DFT results

## monoclinic Na3BiO4 (C2/c, No. 15)
GGA-PBE results
formation energy: -1.36 eV/atom
expt.: Na3BiO4 (P2/c): formation enthalpy -288 kcal/mol (298 K)

## cubic Zr3Ni3Bi4 (I-43d, No. 220)
r²SCAN results
formation energy: -0.38 eV/atom